Simulation summary

* Si(100)-(2×1) passivated with one Cl per dimer atom (two per dimer), etch step (*Si)SiCl3 + Cl(g) → *Si• + SiCl4(g) (Cl• breaking the last Si-Si back bond; once the site has reacted with 2 Cl2; Ge in place of one of the site's Si neighbours), cell area 1.18 nm²: r2SCAN+rVV10 (remark: this method missed its lab check on barriers; a lower path may exist; includes the strain of a crowded layer; semilocal DFT tends to lower or remove radicals' barriers) intrinsic activation energy (relative to the adsorbed reactant) 0.43 eV, reverse activation energy from the adsorbed products 4.86 eV
* hydroxylated α-cristobalite SiO2(101) (4.9 OH/nm², single silanols), etch step (*CH2)(*O)2SiF + HF(g) + HF(g) → (*CH2)(*O)SiF2 + *OH + HF(g) (HF breaking the Si-O back bond, with a second HF as the proton's relay; CH2 in place of one of the site's O neighbours), in-plane cell area of 1.63 nm²: HSE06-D3(BJ)//r2SCAN+rVV10 with a CCSD(T) cluster correction (remark: r2SCAN+rVV10 missed its lab check on barriers; a higher saddle may lie on the way) energy barrier from the adsorbed reactants to the transition state 2.00 eV, ΔE‡ measured from the separated reactants 0.76 eV, reverse activation energy relative to the adsorbed products 1.02 eV